First-principles data

OH/H-terminated Si(100)-(2×1) (one of each per dimer, all OH on the same side of the dimer row), Cl atom (in a molecule with no bond to the surface; bonded to 3 F) of intact adsorbed ClF3, coverage 0.85 per nm²
functional: r2SCAN ΔSCF on r2SCAN+rVV10 geometries
remark: not checked against measurements; the surface is metastable, as it has a lower form; at best metastable, as a reacted form is lower; functionals disagree widely
initial-state contribution to the Cl 2p3/2 core-level shift relative to Cl bonded to 3 F in gas-phase ClF3: -1.17 eV

hydroxylated hexagonal La2O3(0001) (10.0 OH/nm²), Cl atom (bonded to Hf, and to La of the surface) of intact adsorbed HfCl4, coverage 0.83 per nm²
functional: r2SCAN ΔSCF on r2SCAN+rVV10 geometries
remark: not checked against measurements; one of several forms of this termination; the surface is metastable, as it has a lower form; a bond of the surface opens
initial-state contribution to the Cl 2p3/2 core-level shift relative to Cl bonded to Hf in gas-phase HfCl4: -2.55 eV

fluorine-terminated m-HfO2(001) with a bridging F density of 7.6 nm⁻², Cl atom (bonded to Cl, and to Hf of the surface) of intact adsorbed Cl2, coverage 0.95 per nm²
functional: r2SCAN ΔSCF on r2SCAN+rVV10 geometries
remark: not checked against measurements; one of several forms of this termination; the surface is metastable, as it has a lower form
initial-state component of the Cl 2p3/2 binding-energy shift with respect to Cl bonded to one other Cl in the free Cl2 molecule: 1.03 eV

Ir(111) (clean surface), Cl atom (bonded to W) of intact adsorbed WCl5, coverage 0.98 per nm²
functional: r2SCAN ΔSCF on r2SCAN+rVV10 geometries
remark: not checked against measurements
Cl 2p3/2 BE shift, initial-state part (adsorbate-free surface WF added, reference: Cl bonded to H in gas-phase HCl): -0.43 eV

clean bixbyite In2O3(111) surface, Cl atom (in ClF; bonded to F, and to O of the surface) of reacted ClF3 (split into ClF2 (on In and O) and F (on In)), coverage 0.56 per nm²
functional: r2SCAN ΔSCF on r2SCAN+rVV10 geometries
remark: not checked against measurements; other products may be lower
initial-state contribution to the Cl 2p3/2 core-level shift relative to Cl bonded to 3 F in gas-phase ClF3: -1.26 eV